{"compound": "Co(CO)⁺ + SiH3 + 2e⁻ channel in electron ionization of gas-phase Co(SiH3)(CO)", "method": "ωB97M-V//ωB97X-D3(BJ)", "remark": "not checked against measurements", "thermochemical threshold energy at 0 K [eV]": 9.42}
{"compound": "reaction Ni(CO)(PH3)(g) + e⁻ → Ni(PH3)⁻(g) + CO⁺(g) + e⁻", "method": "CCSD(T)//ωB97X-D3(BJ)", "remark": "not checked against measurements; some of this molecule's thresholds have a large triples correction", "thermochemical threshold energy at 0 K [eV]": 16.20}
{"compound": "the gas-phase dissociative electron attachment e⁻ + TiHCl2 → TiHCl + Cl⁻", "method": "B2GP-PLYP-D3(BJ)//ωB97X-D3(BJ)", "remark": "not checked against measurements", "thermochemical threshold energy at 0 K [eV]": 1.15}
{"compound": "gas-phase dissociative electron attachment e⁻ + TiCp(NMe2) → TiCp⁻ + NMe2", "method": "PBE0-D3(BJ)//ωB97X-D3(BJ)", "remark": "not checked against measurements; a ground state's spin is unsure", "thermochemical threshold energy at 0 K [eV]": 3.24}
{"compound": "gas-phase ion-pair formation e⁻ + Rh(C4H6) → Rh⁻ + 1,3-C4H6⁺ + e⁻", "system": "ligand: butadiene", "method": "r2SCAN-D4//ωB97X-D3(BJ)", "remark": "not checked against measurements; an atom's spin-orbit lowering may be too small", "thermochemical threshold energy at 0 K [eV]": 9.85}
{"compound": "electron-induced dipolar dissociation (DD) of an isolated SrCl molecule into Sr⁺ and Cl⁻", "method": "r2SCAN-D4//ωB97X-D3(BJ)", "remark": "not checked against measurements", "thermochemical threshold energy at 0 K [eV]": 6.47}
{"compound": "NH2CH⁺ formation from gas-phase CH2NH2 (e⁻ + CH2NH2 → NH2CH⁺ + H + 2e⁻)", "system": "parent molecule: aminomethyl radical", "method": "PBE0-D3(BJ)//ωB97X-D3(BJ)", "remark": "not checked against measurements", "thermochemical threshold energy at 0 K [eV]": 11.29}
{"compound": "the gas-phase dissociative ionization e⁻ + BCl2(PH3) → BCl(PH3)⁺ + Cl + 2 e⁻", "method": "PBE0-D3(BJ)//ωB97X-D3(BJ)", "remark": "not checked against measurements", "thermochemical threshold energy at 0 K [eV]": 11.38}
{"compound": "dissociative electron capture by Rh(OH)2 in the gas phase giving Rh(OH) + OH⁻", "method": "PBE0-D3(BJ)//ωB97X-D3(BJ)", "remark": "not checked against measurements", "thermochemical threshold energy at 0 K [eV]": 1.73}
{"compound": "gas-phase dissociative ionization e⁻ + GeHMeCl2 → GeHMeCl + Cl⁺ + 2 e⁻", "method": "PBE0-D3(BJ)//ωB97X-D3(BJ)", "remark": "not checked against measurements", "thermochemical threshold energy at 0 K [eV]": 17.12}
{"compound": "Zr(NH2)⁺ formation from gas-phase ZrCl(NH2) (e⁻ + ZrCl(NH2) → Zr(NH2)⁺ + Cl + 2e⁻)", "method": "r2SCAN-D4//ωB97X-D3(BJ)", "remark": "not checked against measurements; a ground state's spin is unsure", "thermochemical threshold energy at 0 K [eV]": 11.29}
{"compound": "gas-phase dissociative ionization e⁻ + GeMe(OMe)3 → Ge(OMe)3⁺ + CH3 + 2 e⁻", "method": "ωB97M-V//ωB97X-D3(BJ)", "remark": "not checked against measurements", "thermochemical threshold energy at 0 K [eV]": 10.54}